a dilute alloy of Os in Cu was studied in r2SCAN, where its SFE change per unit solute content equals 1.44 mJ/m² per at.%, its stacking fault energy of the pure metal equals 51.1 mJ/m² and its solute-induced volume change ΔV per solute atom equals 3.76 Å³.
Lu2Nb4Ga3C3 (Cmcm) was studied in r2SCAN, where its maximum local magnetic moment equals 0.02 Bohr magnetons, its μ_0M_s equals 0.02 T and its magnitude of the spin polarization at the Fermi level equals 5 %.
an In0.5Ga0.5As0.0625Sb0.9375/AlSb heterostructure, (001) orientation, at the in-plane lattice constant of In0.125Al0.875Sb was studied in HSE06 + spin-orbit coupling, where its conduction-band edge of AlSb above that of In0.5Ga0.5As0.0625Sb0.9375 equals 0.740 eV, its valence-band edge of In0.5Ga0.5As0.0625Sb0.9375 above that of AlSb equals 0.483 eV, its computed bandgap of In0.5Ga0.5As0.0625Sb0.9375 equals 0.239 eV and its computed bandgap of AlSb equals 1.46 eV.
cubic RhSi(100) on top of monoclinic AlGa3N4(010) [wurtzite (11-20)] was studied in r2SCAN+rVV10, where its closest atomic contact across the interface equals 1.75 Å and its interface dipole (ID) equals 0.241 eV.
Within r2SCAN+rVV10 with HSE06 band edges, Fm-3m CsF(100) on F-43m CdS(100) is found to have a valence-band edge of CsF above that of CdS of -2.56 eV and a conduction-band edge of CsF above that of CdS of 2.67 eV.
an In0.4375Ga0.5625As0.9375P0.0625/Ga0.5Al0.5As heterostructure, (001) orientation, at the in-plane lattice constant of GaAs was studied in HSE06 + spin-orbit coupling, where its conduction-band edge of Ga0.5Al0.5As above that of In0.4375Ga0.5625As0.9375P0.0625 equals 0.686 eV, its valence-band edge of In0.4375Ga0.5625As0.9375P0.0625 above that of Ga0.5Al0.5As equals 0.401 eV, its computed bandgap of In0.4375Ga0.5625As0.9375P0.0625 equals 0.868 eV and its computed bandgap of Ga0.5Al0.5As equals 1.96 eV.
tetragonal LaOCl(001) on top of rock-salt MgO(100) was studied in r2SCAN+rVV10, where its ideal work of separation (W_sep) equals 0.327 J/m2, its closest atomic contact across the interface equals 2.83 Å and its interface dipole (ID) equals -0.222 eV.
a MgPSe3/PtTeSe van der Waals heterostructure was studied in r2SCAN+rVV10, where its interlayer binding energy equals 13.5 meV/Å^2, its separation between the two sheets equals 3.50 Å and its interfacial dipole shift equals -0.173 eV.
orthorhombic BaNb2O6(010) on top of cubic LuNiSb(110) was studied in r2SCAN+rVV10, where its ideal work of separation (W_sep) equals 1.31 J/m2, its closest atomic contact across the interface equals 1.98 Å and its interface dipole (ID) equals -0.0131 eV.
Within r2SCAN+rVV10, α2-Ti3Al(0001) on top of rhombohedral PdCoO2(0001) is found to have an ideal work of separation (W_sep) of 6.65 J/m2, a closest atomic contact across the interface of 2.58 Å and a work function of Ti3Al minus that of PdCoO2 of -0.125 eV.
Within r2SCAN+rVV10 with HSE06 band edges, Pm-3m CoAl(110) on F-43m ZnS(100), fit 2 (remark: this method failed a lab check: a barrier's change between two metals on one substrate) is found to have an n-type Schottky barrier height of 1.95 eV and a p-type Schottky barrier height of 1.45 eV.
CuBS2 (No. 122) was studied in r2SCAN, where its average volume per atom equals 14.1 Å³/atom.
Within r2SCAN+rVV10, cubic AlAs(110) on top of orthorhombic CuSbS2(001) is found to have an ideal work of separation (W_sep) of 0.613 J/m2, a closest atomic contact across the interface of 2.25 Å and an interface dipole (ID) of 0.312 eV.
hexagonal WC(10-10) on top of hexagonal Be(0001) was studied in r2SCAN+rVV10, where its ideal work of separation (W_sep) equals 4.29 J/m2, its closest atomic contact across the interface equals 1.73 Å and its work function of WC minus that of Be equals 0.0744 eV.
Cmcm LaRh(010) on P-4m2 AlInP2(001) [zincblende (100)] was studied in r2SCAN+rVV10, where its closest atomic contact across the interface equals 2.47 Å and its interface dipole (ID) equals -1.19 eV.
Pm-3m SrTiO3(100) on P4/nmm BiOI(001) was studied in r2SCAN+rVV10 with HSE06 band edges, where its valence-band edge of SrTiO3 above that of BiOI equals 0.569 eV and its conduction-band edge of SrTiO3 above that of BiOI equals 1.89 eV.